Calculated properties

According to the Boltzmann equation for a metal (on r²SCAN's electron-phonon coupling, with PBEsol's spin-orbit correction), D022 TaNi3 has an electronic mean free path ℓ at T = 300 K from r²SCAN, with any spin–orbit coupling correction included of 14.3 nm, a resistivity due to electron-phonon scattering at 300 K of 9.87 μΩ cm, a r2SCAN resistivity of a square wire of width 8 nm at 300 K, including any spin-orbit correction of 19.8 μΩ cm, a r2SCAN Drude scattering time τ of electrons at 300 K, including any SOC correction of 26.8 fs, a maximum-to-minimum directional resistivity ratio from r2SCAN with any spin-orbit coupling correction of 1.33 and a r2SCAN electron-phonon resistivity at 300 K in the lowest-resistivity direction, including any SOC correction of 9.05 μΩ cm.
According to phonons alone in r²SCAN, at 300 K, hexagonal C1 In1 V2 (P63/mmc) has an electronic mean free path ℓ at T = 300 K from r²SCAN, with any spin–orbit coupling correction included of 5.4 nm and a resistivity due to electron-phonon scattering at 300 K of 26.49 μΩ cm.
At the phonons alone in r²SCAN, at 300 K level, hexagonal Ba2 Li1 Pd1 (P63/mmc) shows an electronic mean free path ℓ at T = 300 K from r²SCAN, with any spin–orbit coupling correction included of 3.2 nm and a resistivity due to electron-phonon scattering at 300 K of 79.51 μΩ cm.
According to the Boltzmann equation for a metal (on r²SCAN's electron-phonon coupling, with PBEsol's spin-orbit correction), orthorhombic C2 Hf1 Nb2 (Immm) has an electronic mean free path ℓ at T = 300 K from r²SCAN, with any spin–orbit coupling correction included of 10.3 nm, a resistivity due to phonon scattering at 300 K, calculated with the r2SCAN functional and any correction for spin-orbit interaction of 18.21 μΩ cm, a r2SCAN resistivity of a square wire of width 8 nm at 300 K, including any spin-orbit correction of 21.2 μΩ cm, an electron mean free time in the Drude model at 300 K of 16.4 fs, a maximum-to-minimum directional resistivity ratio from r2SCAN with any spin-orbit coupling correction of 4.44 and a r2SCAN electron-phonon resistivity at 300 K in the lowest-resistivity direction, including any SOC correction of 12.03 μΩ cm.